* IrPtCu<sub>2</sub> [R-3m, rhombohedral]: r2SCAN atomization energy per atom with SOC 4.88 eV per atom
* La<sub>2</sub>TaON<sub>3</sub> [Immm, orthorhombic]: r2SCAN atomization energy per atom with SOC 6.66 eV per atom
* Rb<sub>3</sub>Ir<sub>2</sub>H<sub>9</sub> [P6<sub>3</sub>/mmc, hexagonal]: r2SCAN atomization energy per atom with SOC 2.96 eV per atom
* CaZn2IrO6 [C2/c]: r2SCAN atomization energy per atom with SOC 4.44 eV per atom
* Li3Mn2TaS6 [C2/m]: r2SCAN atomization energy per atom with SOC 4.30 eV per atom
* HfFeRuSi [F-43m, cubic]: r2SCAN atomization energy per atom with SOC 5.90 eV per atom
* K<sub>4</sub>IrO<sub>6</sub> [R-3c, rhombohedral]: r2SCAN atomization energy per atom with SOC 3.73 eV per atom
* K<sub>2</sub>PtO<sub>3</sub> [P6<sub>3</sub>/mcm, hexagonal]: r2SCAN atomization energy per atom with SOC 3.81 eV per atom
* Os<sub>3</sub>Al<sub>2</sub>Si<sub>3</sub> [P-1, triclinic]: r2SCAN atomization energy per atom with SOC 6.08 eV per atom
* LiHfO(PO<sub>4</sub>) [C2/c, monoclinic]: r2SCAN atomization energy per atom with SOC 6.14 eV per atom
* RbOsOCl<sub>4</sub> [C2/m, monoclinic]: r2SCAN+rVV10 atomization energy per atom with SOC 3.72 eV per atom
* K<sub>3</sub>NaPt<sub>2</sub>O<sub>6</sub> [C2/m, monoclinic]: r2SCAN atomization energy per atom with SOC 3.84 eV per atom
* C<sub>4</sub>H<sub>6</sub>PtS<sub>6</sub> [P2<sub>1</sub>/c, monoclinic]: r2SCAN+rVV10 atomization energy per atom with SOC 4.13 eV per atom
* K4HfO4 [P-1]: r2SCAN atomization energy per atom with SOC 4.59 eV per atom
* K<sub>3</sub>YTa<sub>2</sub>O<sub>8</sub> [P-3m1, trigonal]: r2SCAN atomization energy per atom with SOC 6.07 eV per atom
* ZnWO4 [P21/c]: r2SCAN atomization energy per atom with SOC 5.43 eV per atom
* Rb<sub>2</sub>HfS<sub>4</sub> [Pbca, orthorhombic]: r2SCAN+rVV10 atomization energy per atom with SOC 4.41 eV per atom
* K2HfTiO5 [Cmc21]: r2SCAN atomization energy per atom with SOC 5.93 eV per atom
* IrPt<sub>8</sub> [I4/mmm, tetragonal]: r2SCAN atomization energy per atom with SOC 5.25 eV per atom
* Li6IrO6 [R-3]: r2SCAN atomization energy per atom with SOC 4.30 eV per atom
* TaO<sub>2</sub>(OH) [P1, triclinic]: r2SCAN atomization energy per atom with SOC 6.13 eV per atom
* (NH4)2PtCl6 [Fm-3m]: r2SCAN+rVV10 atomization energy per atom with SOC 3.20 eV per atom
* IrO2H5Cl6 [C2/c]: r2SCAN+rVV10 atomization energy per atom with SOC 3.12 eV per atom
* Li<sub>2</sub>HfZrO<sub>2</sub>N<sub>2</sub> [P4/mmm, tetragonal]: r2SCAN atomization energy per atom with SOC 6.07 eV per atom